DFT results

- diffusion of the Ti vacancy along the Σ5 (001) twist grain boundary in rock-salt TiN: r²SCAN (remark: not checked against measurements) segregation energy referenced to the identical defect in bulk TiN (negative values favor segregation) -0.92 eV